DFT results

Compound, System, Theory, Quadrupole coupling eQVzz/h of ¹¹B [MHz], Net spin on the atom (in its Voronoi cell) [electrons]
cubic BN, "Mn_{B}, charge -1, spin 5/2, about Td symmetry, nucleus: B with 4 N at 1.56 to 1.57 Å, 4.42 Å from the atom with the most spin, mean of 12 alike", r²SCAN on HSE06 geometries, -0.14, 0.001